{"formula": "Si", "case": "complex of interstitial O and interstitial N (O_i–N_i), charge -1, Cs symmetry", "xc": "HSE06 at r²SCAN's lattice", "mean distance from O to 2 Si neighbours (for the defect's O, 64-site cell, one k-point) [Å]": 1.642, "mean distance from N to 3 Si neighbours (for the defect's N, 64-site cell, one k-point) [Å]": 1.736}
{"formula": "4H-SiC", "sg": "P63mc", "case": "Al on Si's site next to O on C's site, 4H polytype, charge -1, C1 symmetry", "xc": "r2SCAN", "remark": "the structure may be metastable in r2SCAN", "mean distance from O to 2 Si neighbours (for the defect's O) [Å]": 1.733, "net spin moment [μB]": 0}
{"formula": "β-Si3N4", "case": "complex of O substituting for N and Mg substituting for Si (O_N–Mg_Si), charge -1, Cs symmetry", "xc": "HSE06 at r²SCAN's lattice", "mean distance from O to 2 Si neighbours (for the defect's O) [Å]": 1.684}